DFT results

PBEsol predicts that V5CN4 [R-3m] has an average DOS within approximately ±0.2 eV of the Fermi level of 0.727 states/eV per atom. PBEsol predicts that GaZn2Si [Fm-3m, #225] (remark: doubtful: the k-mesh, or the interpolation on it, may be too coarse) has an average DOS within approximately ±0.2 eV of the Fermi level of 0.413 states/eV per atom and a mean magnitude of the group velocity on the Fermi surface of 10.95 10⁵ m/s. PBE predicts that MnNi2Zn [Pmmm] (+3% shear strain between [010] and [100]) has an average DOS within approximately ±0.2 eV of the Fermi level of 0.443 states/eV per atom, a mean magnitude of the group velocity on the Fermi surface of 4.503 10⁵ m/s, a spin polarization P close to the Fermi level of 4.57 %, a highest spin moment of any atom of 3.310 μ_B, a strain-induced change in total energy of 3.966 meV/atom and a shear stress of 3.499 GPa. LDA gives ReWTa [Amm2, #38] an average DOS within approximately ±0.2 eV of the Fermi level of 0.522 states/eV per atom. r²SCAN predicts that LiNiLa [P-62m, #189] (-2.4% uniaxial strain along [0001]) has an average DOS within approximately ±0.2 eV of the Fermi level of 0.593 states/eV per atom. PBEsol predicts that HgAg2O2 [I4/mmm, #139] (on the lattice of K2HgO2) (remark: doubtful) has an average DOS within approximately ±0.2 eV of the Fermi level of 0.223 states/eV per atom. r²SCAN predicts that NbS [F-43m, #216] has an average DOS within approximately ±0.2 eV of the Fermi level of 1.192 states/eV per atom, a mean magnitude of the group velocity on the Fermi surface of 4.065 10⁵ m/s and an energy difference ΔE with respect to the P-6m2 phase of 632.4 meV/atom. PBEsol predicts that Ti3TaSi4 [Pmmm, #47] (+1% biaxial strain in the (100) plane) has an average DOS within approximately ±0.2 eV of the Fermi level of 0.592 states/eV per atom, a strain-induced change in total energy of 2.097 meV/atom and an average in-plane stress (σxx + σyy)/2 (tensile > 0) of 2.237 GPa. rev-vdW-DF2 predicts that fluorite-type CoSi2 [Fm-3m, #225] (+0.8% biaxial strain in the (001) plane) has an average DOS within approximately ±0.2 eV of the Fermi level of 0.356 states/eV per atom, a mean magnitude of the group velocity on the Fermi surface of 7.237 10⁵ m/s, a strain-induced change in total energy of 1.045 meV/atom and an average in-plane stress (σxx + σyy)/2 (tensile > 0) of 1.658 GPa. rev-vdW-DF2 predicts that Ge2VSbSe5 [P3m1] has an average DOS within approximately ±0.2 eV of the Fermi level of 0.358 states/eV per atom, a spin polarization P close to the Fermi level of 97.50 % and a highest spin moment of any atom of 2.011 μ_B. PBEsol gives rock-salt ZrN (+0.75% uniaxial strain along [001]) an average DOS within approximately ±0.2 eV of the Fermi level of 0.329 states/eV per atom, a mean magnitude of the group velocity on the Fermi surface of 10.27 10⁵ m/s, a strain-induced change in total energy of 0.992 meV/atom and a uniaxial tensile stress (negative in compression) of 3.847 GPa. PBEsol gives InMgLi2 [Fm-3m, #225] an average DOS within approximately ±0.2 eV of the Fermi level of 0.303 states/eV per atom and a mean magnitude of the group velocity on the Fermi surface of 10.09 10⁵ m/s.